stannite Cu2HgGeS4 [I-42m], +1% biaxial strain in the (110) plane by GAM => elastic strain energy 1.191 meV per atom, mean in-plane stress (negative in compression) 1.016 GPa
ordered AgBr0.2I0.8 [I4/mmm], +2% biaxial strain parallel to (110) by GGA-PBEsol => elastic strain energy 4.464 meV per atom, mean in-plane stress (negative in compression) 1.283 GPa
Ag2O4SiZn [Pc], +3% (001) biaxial strain, out-of-plane dimension fixed by GGA-PBEsol => elastic strain energy 15.68 meV per atom, mean in-plane stress (negative in compression) 6.183 GPa
wakefieldite (O4VY), +0.5% uniaxial deformation along [001] by r²SCAN => elastic strain energy 0.248 meV per atom, uniaxial stress σ (positive in tension) 1.316 GPa